[LAK] FeCaS₂O₈ (C2/m): highest spin magnetic moment among all atomic sites = 3.699 μ_B
[r2SCAN] SnNiF₆ (R3̄), 2.5 GPa: highest spin magnetic moment among all atomic sites = 1.767 μ_B
[HSE06] AgCuF6 (P312): highest spin magnetic moment among all atomic sites = 1.250 μ_B
[PBEsol+U] CsNdS2 (P63/mmc), -1.5% biaxial strain in the (0001) plane: highest spin magnetic moment among all atomic sites = 2.964 μ_B, E(ε) − E(0) = 3.607 meV per atom, direction-averaged in-plane stress σip (positive for tension) = -1.317 GPa
[HSE06] Gd2CN2O2 (P-3m1): highest spin magnetic moment among all atomic sites = 6.855 μ_B
[r2SCAN+D3(BJ)] VAlGaInAs₄ (Pm): highest spin magnetic moment among all atomic sites = 1.905 μ_B
[HSE06] MnBa₂O₂Cl₂ (I4/mmm), at the lattice parameters of Sr₂MnO₂Cl₂: highest spin magnetic moment among all atomic sites = 4.271 μ_B
[HSE12] VFeF6 (R-3), -1% biaxial strain in the (0001) plane: highest spin magnetic moment among all atomic sites = 4.322 μ_B, E(ε) − E(0) = 0.261 meV per atom, direction-averaged in-plane stress σip (positive for tension) = -0.315 GPa
[HSE06] TiWNbO₉ (P3m1), at the lattice parameters of NbWIrO₉: highest spin magnetic moment among all atomic sites = 0.605 μ_B
[TASK] VSrP₂O₈ (C2/m): highest spin magnetic moment among all atomic sites = 1.115 μ_B
[HISS] Sn₂VS₅Se (P3m1), at the lattice parameters of ZrSn₂S₅Se: highest spin magnetic moment among all atomic sites = 1.978 μ_B
[vdW-DF2] MnC2N2SeS (Cm) (remark: not the ground state): highest spin magnetic moment among all atomic sites = 4.303 μ_B